DFT results

K<sub>2</sub>SbNbO<sub>6</sub> in Pm, #6, shear strain of +1.5% between the [100] and [010] directions by r2SCAN meta-GGA (remark: doubtful) -> hole mass (harmonic mean over directions) 1.266 m_e
ordered AlAs<sub>0.75</sub>Sb<sub>0.25</sub> in Pmm2, #25, -1.6% isotropic strain within the (100) plane by PET-MAD-S 1.6 (machine-learned potential) -> energy relative to the unstrained cell 5.111 meV/atom, mean in-plane stress, positive in tension -2.139 GPa
NaCr<sub>4</sub>O<sub>8</sub> in P1, #1 by PBE+U -> volume 11 Å³/atom
Fe<sub>4</sub>Co in Fmmm, #69 by DFT (PBE) -> spin polarisation near the Fermi level 2.10 %, largest spin moment on one atom 2.496 μB